Ce-substituted HfO2 (monoclinic, P21/c) with a Ce cation fraction of 12.5%, epitaxially strained to the (001) plane of the polar phase at -2% biaxial strain, in its own lowest-energy orientation, single Hf28Ce4O64 SQS by r2SCAN+rVV10 (remark: the monoclinic phase is strongly distorted) -> mean Bader charge of Ce 2.41 e, mean Bader charge of Hf 2.72 e, mean Bader charge of O -1.34 e